First-principles data

r²SCAN molecular dynamics predicts that the recoil ejection of Al from the surface of α-Al2O3(0001) surface with 15.3 nm⁻² bridging OH groups (kick along the outward normal to the Al atom, which has 6 Al-O bonds to the surface and lies 1.76 Å below the highest atom, 1.37 nm² cell at 0 K, one trajectory after a recoil of 8.111 eV, the departing fragment being the kicked atoms with any ligands that hung on them, less any that have broken away) (remark: may be off, as the trajectory didn't conserve energy well) has a greatest force pulling the departing fragment back of 7.46 eV/Å and a rise of the departing fragment at the greatest force of 0.53 Å.